{"compound": "TiNb4WC4", "space_group": "P-1", "system": "Hf-for-Ti substitution, 1 in 4", "method": "r2SCAN+SOC", "density of states within about 0.4 eV of the Fermi energy [states/eV per atom]": 0.390}
{"compound": "Er4Co4BC3", "space_group": "Fmmm", "method": "DFT (PBEsol)", "density of states within about 0.4 eV of the Fermi energy [states/eV per atom]": 2.058, "spin polarization near the Fermi level [%]": -73.67, "max. atomic spin moment ms [Bohr magnetons]": 2.671}
{"compound": "Sr2AuGe3", "space_group": "Fmmm", "method": "HSE06 hybrid DFT", "density of states within about 0.4 eV of the Fermi energy [states/eV per atom]": 0.166}
{"compound": "RbMnO6I", "space_group": "P312", "system": "neutral O vacancy, 27-atom cell, from the pure elements", "method": "r2SCAN meta-GGA", "ΔEf [eV]": 2.23}
{"compound": "Sb4As2TeS3", "space_group": "Cm", "method": "DFT-LDA", "remark": "doubtful: it includes the strain energy of another functional's geometry", "formation energy [eV atom⁻¹]": -0.19}
{"compound": "ZrMo3S6Te2", "space_group": "P3m1", "method": "r2SCAN+rVV10", "a-axis lattice constant [Å]": 3.363, "lattice constant c [Å]": 25.46}
{"compound": "Na4LiRuO4", "space_group": "C2", "method": "HSE06 hybrid DFT", "theoretical energy band gap [eV]": 3.05}
{"compound": "K2NaBP2", "space_group": "C2/m", "system": "Sr substituting for K (6-fold site), 1 in 12", "method": "DFT (PBEsol)", "remark": "doubtful: the moment doesn't fit the electron count, so bands are partly filled on this k-mesh", "net magnetic moment of the simulation cell (spin only) [Bohr magnetons]": 0.735, "max. atomic spin moment ms [Bohr magnetons]": 0.038}